First-principles data

When the rhombohedral InAlN2(11-20) surface in R3m (slab thickness = 9.9 Å) is calculated with HSE06@PBE, the ionisation energy is 5.96 eV.

We ran LDA on an ultrathin sheet of rhombohedral GeBi2Te4 in R-3m (thickness 1 layer) and found that its ionisation energy is 5.40 eV.

We ran PBE+D3(BJ) on an ultrathin sheet of monoclinic HfSSe in C2/m (3L) and found that its ionisation energy is 5.76 eV.

When the CsCl-type rubidium iodide(110) surface in Pm-3m (slab thickness = 15.4 Å) is calculated with GGA-PBEsol, the ionisation energy is 4.97 eV. In experiments on RbI (Fm-3m), the ionisation energy is 7.12 eV (photoelectric threshold).